First-principles data

Crystal; Symmetry; Theory; Result
Cs2NaAlCl6; Fm-3m, #225; PET-OMat-S+D3(BJ) (machine-learned potential); "shear modulus (VRH average) 14.29 GPa; aggregate Young's modulus Y (VRH) 35.84 GPa; single-crystal elastic constant C11 43.03 GPa; single-crystal elastic constant C12 14.89 GPa; single-crystal elastic constant C44 14.44 GPa; Poisson's ratio (Hill) 0.254"
InScO3; P3m1, #156; SevenNet-l3i5 (machine-learned potential); "shear modulus (VRH average) 28.15 GPa; aggregate Young's modulus Y (VRH) 78.37 GPa; single-crystal elastic constant C11 227.0 GPa; single-crystal elastic constant C12 131.5 GPa; single-crystal elastic constant C13 69.47 GPa; single-crystal elastic constant C33 146.1 GPa"
BaSrZrTiO6; P4/nmm, #129; rigid-ion Morse (force field); "shear modulus (VRH average) 89.52 GPa; aggregate Young's modulus Y (VRH) 228.6 GPa; highest Gamma-point phonon wavenumber of the calculated cell 896.8 cm^-1; energy relative to the ordered F-43m structure -3.454 meV atom⁻¹; Poisson's ratio (Hill) 0.277; aggregate compressional wave velocity VP 7.142 km s⁻¹"
Na6GeSe; P-6m2, #187; MACE-MPA-0 (machine-learned potential); "shear modulus (VRH average) 6.50 GPa; aggregate Young's modulus Y (VRH) 16.99 GPa; single-crystal elastic constant C11 25.82 GPa; single-crystal elastic constant C12 17.51 GPa; single-crystal elastic constant C13 4.38 GPa; single-crystal elastic constant C33 29.35 GPa"